PBE0-D3(BJ)//ωB97X-D3(BJ) run on dissociative electron attachment to gas-phase SFBr yielding Br⁻ and SF (remark: not checked against measurements) finished: thermodynamic threshold (T = 0 K) = -0.91 eV
PBE0-D3(BJ)//ωB97X-D3(BJ) run on process e⁻ + GaF₂(NH₂) → GaF₂ + NH₂⁻ (dissociative attachment, gas phase) (remark: not checked against measurements) finished: thermodynamic threshold (T = 0 K) = 3.04 eV
B2GP-PLYP-D3(BJ)//ωB97X-D3(BJ) run on gas-phase ion-pair formation e⁻ + InH2(OiPr) → InH(OiPr)⁺ + H⁻ + e⁻ (remark: not checked against measurements) finished: thermodynamic threshold (T = 0 K) = 9.02 eV
PBE0-D3(BJ)//ωB97X-D3(BJ) run on gas-phase dissociative ionization e⁻ + CuF(dmap) → Cu(dmap) + F⁺ + 2 e⁻, dmap: 1-dimethylamino-2-propoxo (remark: not checked against measurements; the double hybrid and the other functionals disagree) finished: thermodynamic threshold (T = 0 K) = 21.99 eV
B2GP-PLYP-D3(BJ)//ωB97X-D3(BJ) run on gas-phase dissociative ionization e⁻ + TiCp2Me → TiCp2 + CH3⁺ + 2 e⁻ (remark: not checked against measurements) finished: thermodynamic threshold (T = 0 K) = 11.94 eV
B2GP-PLYP-D3(BJ)//ωB97X-D3(BJ) run on gas-phase dissociative electron attachment e⁻ + Ni(MeCp)H → Ni(MeCp)⁻ + H (remark: not checked against measurements; a ground state's spin is unsure) finished: thermodynamic threshold (T = 0 K) = 1.54 eV
B2GP-PLYP-D3(BJ)//ωB97X-D3(BJ) run on the gas-phase dissociative electron attachment e⁻ + BMe2(NHtBu) → BMe2 + NHtBu⁻ (remark: not checked against measurements) finished: thermodynamic threshold (T = 0 K) = 4.74 eV
r²SCAN-D4//ωB97X-D3(BJ) run on gas-phase dissociative ionization e⁻ + ZrCl3(OPh) → ZrCl2(OPh) + Cl⁺ + 2 e⁻ (remark: not checked against measurements) finished: thermodynamic threshold (T = 0 K) = 18.04 eV